Si, point defect Cu_Si, charge -2, spin 1/2, about Cs symmetry, nucleus: Si with 4 Si at 2.36 Å, 7.54 Å from the atom with the most spin, mean of 2 alike
functional: PBEsol on HSE06 geometries
remark: the isotropic part lacks core polarization
isotropic ²⁹Si hyperfine coupling a: -18.7 MHz
axial ²⁹Si hyperfine coupling b (A∥ = a + 2b): -2.30 MHz